First-principles data

r²SCAN run on Ti2WAl (P4/mmm) finished: electrical resistivity at 300 K = 25.2 μΩ·cm